[TASK on r²SCAN geometries] Si3Ge (P-4m2) with B on 0.521% of the Si sites (1.9×10²⁰ cm⁻³), ordered alloy, periodic array of neutral dopants, site beside 4 Si, at the undoped r2SCAN lattice, site symmetry -42m, no spin-orbit coupling (remark: not checked against measurements; another form is close in energy, and other methods may prefer it): energy of the conduction-band valley at fractional position 0.33 along the Γ→Z line relative to the conduction-band minimum, undoped host = 0.254 eV, variation with doping of E_c − E_CBM for the valley at 0.33 of the way from Γ to Z = 0.009 eV
[TASK on r²SCAN geometries] Si3Ge in the P-4m2 structure with 1.56% substitution of Ge by Sb (1.9×10²⁰ cm⁻³), ordered alloy, neutral dopants in a periodic supercell, undoped r2SCAN lattice parameters, without SOC (remark: not checked against measurements): energy of the conduction-band valley at fractional position 0.33 along the Γ→Z line relative to the conduction-band minimum, undoped host = 0.254 eV, variation with doping of E_c − E_CBM for the valley at 0.33 of the way from Γ to Z = 0.026 eV